* Ni4MnCe in F-43m, cubic, substitutional Er impurity at the Ce site, on 1 of 4 sublattice sites: TM (remark: doubtful: it includes the strain energy of another functional's geometry) substitution energy -0.13 eV
* Sn2As2Te5 in P-3m1, trigonal, substitutional Bi impurity at the Te site (next to 3 As), on 1 of 20 sublattice sites: rVV10 (remark: doubtful) substitution energy -0.09 eV